Computed values

Pd7In (I4/mmm), +2% uniaxial strain along [100] | DFT (LDA) | calculated band gap E_g 0.00 eV
ReGe (P213) | DFT (LDA) | calculated band gap E_g 0.00 eV
AsBiGaIn (I212121) | DFT-HSE06 | calculated band gap E_g 0.00 eV
AuCdNiSr (R3m) | HSE12 | calculated band gap E_g 0.00 eV
CdGaScSe2Te2 (C2) | mBJ | calculated band gap E_g 1.99 eV
Pb4SSe2Te (R3m), +1.5% biaxial strain in the (11-20) plane | DFT-HSE06 | calculated band gap E_g 0.92 eV
In2PdY3 (P-3m1) | PBEsol+DMFT | calculated band gap E_g 0.00 eV
CK4N4Si (C2/m) | DFT-r2SCAN | calculated band gap E_g 1.59 eV
CaO, +3% uniaxial strain along [110], other dimensions held | DFT-HSE06 | calculated band gap E_g 5.17 eV [experiment: unstrained CaO (NaCl type, Fm-3m): band gap 7.0 eV (approximate value)]
Sc2InAl2N5 (R-3m) | DFT (LDA) | calculated band gap E_g 0.78 eV
In4N3P (Pm) | rSCAN | calculated band gap E_g 0.00 eV
Ag3Na3Sb2 (R-3m), +2% uniaxial strain along [0001] | DFT-HSE06 | calculated band gap E_g 0.80 eV
ordered Cd0.2Mg0.8O (I-4m2), +4.5% shear strain between [001] and [100] | DD-r²SCANH | calculated band gap E_g 4.86 eV
Al5As6In (R3) | PBEsol+D3 | calculated band gap E_g 1.58 eV
SSeTi (Pmn21) | r²SCAN+rVV10 | calculated band gap E_g 0.00 eV
O4SiZn2 phase III, +4.5% shear strain between [001] and [010] | r²SCAN+D4 | calculated band gap E_g 3.39 eV [experiment: unstrained O4SiZn2 (willemite, R-3): band gap 5.4 eV]
Sr2CdSb2 (Cmc21), -1% uniaxial strain along [001] | revM11 | calculated band gap E_g 5.16 eV
CGe5 (P-3m1) | DFT-PBEsol | calculated band gap E_g 0.00 eV
AsBi2Ga3 (I-4m2), on the lattice of Ga3AsSb2 | DFT-HSE06 | calculated band gap E_g 0.00 eV
O6Rb2SnTe (R3) | DFT-HSE06 | calculated band gap E_g 4.24 eV
AsBiCa4O (I4mm), on the lattice of Ca4AsSbO | M05-2X | calculated band gap E_g 4.37 eV
VP4 (C2/c), -2.4% biaxial strain in the (100) plane, other dimensions held | PBEsol+DMFT | calculated band gap E_g 0.00 eV
beta-Al2TiO5 (Cmcm) | DD-r²SCANH | calculated band gap E_g 5.93 eV
Se2Te6TiZr3 (P2/m), -1% biaxial strain in the (001) plane | mBEEF | calculated band gap E_g 0.00 eV